DFT results

Within HSE06, SnMg₂O₄ [Pnma] is found to have an average volume per atom of 11.7 Å3/atom.

Within HSE06, BeZn₃Se₄ [I-42m] is found to have a calculated bandgap of 3.03 eV.

In₃LaTe₆ [P4/ncc] was studied in HSE06, where its calculated minimum direct band gap equals 1.43 eV and its calculated SOC-corrected band gap equals 1.19 eV.

NbKN₂ [Pna2₁] was studied in HSE06, where its calculated minimum direct band gap equals 3.04 eV.

Within r2SCAN, Zr₃₃Pt₈N₃₀ [P-1] is found to have a magnetic moment of 0.00 Bohr magnetons per atom.

Within RPBE, the (100) surface of Mg2FeTi3N6 [C2/m] (slab: large) is found to have a RPBE-calculated hydrogen adsorption energy ΔE_H* of -0.51 eV, a DFT-RPBE OH adsorption energy of -0.01 eV and an E_ads(H) − E_ads(OH) (RPBE) of -0.49 eV.

Within r2SCAN+rVV10, Tl₂RbCsTe₄ [I422] is found to have a shear modulus of elasticity of 11 GPa and a Young's modulus E of 27 GPa.

GaTeBr [Pnnm] (start: r²SCAN) was studied in G₀W₀@r2SCAN, where its minimum direct G0W0 band gap (r2SCAN starting point) equals 3.35 eV and its r2SCAN-based G0W0 direct–fundamental gap difference equals 0.00 eV.

Within r2SCAN, Bi₂CaSe₄ [Imma] is found to have a shear modulus of elasticity of 26 GPa and a Young's modulus E of 64 GPa.

Within the study of adsorption in HSE06+D4 (starting from r2SCAN's structures), GaSiAs (010) [Pmn2₁] is found to have an O adsorption energy (HSE06+D4) of 1.18 eV, a S adsorption energy (HSE06+D4) of -0.27 eV and a HSE06-D4 adsorption energy of O relative to that of S of 1.45 eV.

Tl₂Ta₇C₆ [P-3m1] was studied in r2SCAN, where its formation energy equals -0.51 eV atom⁻¹.

Within r2SCAN, the (101) surface of Ba3GeO5 [P4/ncc] (remark: on (101), next to Ba and O) is found to have a DFT-r2SCAN reaction barrier for H₂ dissociation starting from the free molecule and clean surface of 0.09 eV, an energy barrier for H₂ dissociation from the molecularly adsorbed state (r²SCAN) of 0.23 eV, an E_TS for H₂ dissociation in r2SCAN of 0.09 eV and a r2SCAN final-state (FS) energy of H₂ split into neighbouring adsorbates of -1.04 eV.

Within HSE06, Zn₂Be₄Na₃K₃P₆ [C2/m] is found to have a calculated bandgap of 1.97 eV.

Within r2SCAN, wurtzite InN (20-21) is found to have a surface energy σ of 1.76 J/m2.

CuLu₂NaSe₄ [P2/m] was studied in an optimally tuned hybrid (PBE-based, with a spin-orbit correction), where its calculated optimally tuned hybrid-functional separation between the lowest direct gap and the fundamental gap equals 0.27 eV.

Within r2SCAN+rVV10, Bi₂K [P4/nmm] is found to have a formation energy of -0.24 eV atom⁻¹.